Simulation summary

SrAgTeF (100) (space group P4/nmm, tetragonal), 8.6-Å-thick slab by r2SCAN => electron affinity χ 2.2 eV
Zn6Se5Te (space group P31m, trigonal), neutral Zn vacancy (V_Zn) (site 2 of 3), 36-atom simulation cell by PBEsol+D3(BJ) => net spin magnetisation per cell 0.004 Bohr magnetons, largest atomic spin magnetic moment 0.002 Bohr magnetons